DFT results

α-Al2O3, Gd_Al, direction-averaged, at a neutral defect density of 1e20 cm^-3 by HSE06 (partly with r²SCAN force constants) + T-matrix and Boltzmann transport (remark: the same calculation in r2SCAN missed its lab check; may not be converged in the phonon mesh) => phonon thermal conductivity degradation (T = 300 K) 35 %, additional thermal resistivity at room temperature 14 m K/kW
AlN, Ge_Al, -1 charge state, 1 × 10²⁰ defects per cm³, excluding scattering by free carriers, isotropic average by HSE06 (partly with r²SCAN force constants) + T-matrix and Boltzmann transport (remark: the same calculation in r2SCAN missed its lab check on dopants that give free carriers; the defect's scattering is probably a little low) => phonon thermal conductivity degradation (T = 300 K) 69 %, additional thermal resistivity at room temperature 6.6 m K/kW